First-principles data

formula & space group & system & functional & result \\
\hline
orthorhombic Nb$_3$WC$_2$N$_2$ & Pmm2 & - & DFT (PBEsol) & ΔH$_f$ -0.69 eV per atom \\
Mo2Ru2CoIrSi6 & Fmm2 & - & DFT (r2SCAN) & DOS within ~0.4 eV of E$_F$ 0.423 states/eV per atom \\
rhombohedral YGaCO & R$\bar{3}$m & on the lattice of ScGaCO & DFT (PBEsol) & computed bandgap 0.62 eV \\
orthorhombic CsHg$_2$GaSe$_4$ & I222 & - & SCAN+rVV10 & effective mass of electrons 0.25 m_0 \\